DFT results

Calculations on K$_3$Bi$_2$NpTe$_6$ (C2/m, #12) with r2SCAN+rVV10 yield an electron effective mass along b of 0.45 m_0, a m$_e$* along a of 0.46 m_0 and an out-of-plane (⊥ ab) electron effective mass m* of 32 m_0.